Calculated properties

We ran r2SCAN+rVV10 on a parallel MoS2 bilayer whose stacking order changes from AbA BcB to AbA CaC as one layer slides over the other (at 1 GPa vertical pressure, sites listed from the bottom up, capitals for anions) (remark: not checked against measurements) and found that its 2D elastic constant C11 of one layer is 144.5 N/m and its 2D elastic constant C12 of one layer is 36.0 N/m. We ran LDA on a pair of identically oriented InSe monolayers undergoing interlayer slip from AbbA BccB to AbbA CaaC stacking (at 1 GPa vertical pressure, sites listed from the bottom up, capitals for anions) (remark: not checked against measurements) and found that its 2D elastic constant C11 of one layer is 57.5 N/m and its 2D elastic constant C12 of one layer is 16.5 N/m. When a parallel bilayer of BN sliding from Ab Bc to Ab Ca stacking (under a vertical pressure of 1 GPa, sites lettered from the bottom, anions in capitals) is calculated with LDA (remark: not checked against measurements), the 2D elastic constant C11 of one layer is 299.1 N/m and the 2D elastic constant C12 of one layer is 70.7 N/m. We ran LDA on parallel-aligned bilayer H-MoTe2 during the sliding transition from AbA-BcB to AbA-CaC (at 1 GPa vertical pressure, sites listed from the bottom up, capitals for anions) (remark: not checked against measurements) and found that its 2D elastic constant C11 of one layer is 96.5 N/m and its 2D elastic constant C12 of one layer is 20.2 N/m.